DFT results

rev-vdW-DF2 gives the surface reaction MoO$_{2}$(NH)Br(ads) → MoO$_{2}$(HBr)N(ads) on Mo/N-terminated β-Mo$_{2}$N(001) (remark: a reactant or product has no intact minimum) a N-H distance in the transition state (breaking bond) of 1.66 Å, a Br-H distance in the transition state (forming bond) of 1.54 Å, a magnitude of the transition state's imaginary frequency (rigid slab) of 114 cm-1, a net Bader charge on the adsorbate in the transition state of -1.55 e and a zero-point correction to the forward barrier of -0.16 eV.
rev-vdW-DF2 gives NH$_{2}$NH* dissociation to NHNH* + H* on O/Ru(0001) with 11.8 O atoms/nm² (1.02 nm² surface supercell) a N-H distance in the transition state (breaking bond) of 1.58 Å, a magnitude of the transition state's imaginary frequency (rigid slab) of 731 cm-1, a net Bader charge on the adsorbate in the transition state of -0.24 e and a zero-point correction to the forward barrier of -0.23 eV.
rev-vdW-DF2 gives the decomposition of surface-bound NH$_{2}$ to surface-bound NH and hydrogen adatom on Mo(110) a N-H distance in the transition state (breaking bond) of 1.27 Å, a magnitude of the transition state's imaginary frequency (rigid slab) of 1040 cm-1, a net Bader charge on the adsorbate in the transition state of -0.80 e and a zero-point correction to the forward barrier of -0.20 eV.
rev-vdW-DF2 predicts that the reaction Ta((CH3)3CNH)(NH3)* → Ta((CH3)3CNH)(NH2)* + H* on N-terminated ε-TaN(10-11) (remark: the barrier may be too low, as DFT didn't follow the whole path) has a N-H distance in the transition state (breaking bond) of 1.38 Å, a magnitude of the transition state's imaginary frequency (rigid slab) of 1249 cm-1, a net Bader charge on the adsorbate in the transition state of 0.52 e and a zero-point correction to the forward barrier of -0.18 eV.
rev-vdW-DF2 predicts that CH$_{3}$NHCH$_{2}$CH$_{2}$N(CH$_{3}$)CH$_{3}$(ads) → CH$_{3}$N(CH$_{3}$)CH$_{2}$CH$_{2}$NCH$_{3}$(ads) + H(ads) on Si-terminated CoSi$_{2}$(111) has a N-H distance in the transition state (breaking bond) of 1.48 Å, a magnitude of the transition state's imaginary frequency (rigid slab) of 1103 cm-1, a net Bader charge on the adsorbate in the transition state of -0.45 e and a zero-point correction to the forward barrier of -0.24 eV.
rev-vdW-DF2 gives the surface reaction Ti(NH)F$_{4}$(ads) → Ti(HF)NF$_{3}$(ads) on TiN(100) with N/Ti termination a N-H distance in the transition state (breaking bond) of 2.94 Å, a F-H distance in the transition state (forming bond) of 0.94 Å, a magnitude of the transition state's imaginary frequency (rigid slab) of 199 cm-1, a net Bader charge on the adsorbate in the transition state of -1.36 e and a zero-point correction to the forward barrier of -0.01 eV.
rev-vdW-DF2 gives the elementary step NH$_{3}$(ads) + F(ads) → NH$_{2}$(ads) + HF(ads) on the Si-terminated (10$\bar{1}$2) surface of TaSi$_{2}$ (remark: the saddle is mainly another motion than the bond's breaking) a N-H distance in the transition state (breaking bond) of 1.59 Å, a H-F distance in the transition state (forming bond) of 1.00 Å, a magnitude of the transition state's imaginary frequency (rigid slab) of 49 cm-1, a net Bader charge on the adsorbate in the transition state of -0.80 e and a zero-point correction to the forward barrier of -0.09 eV.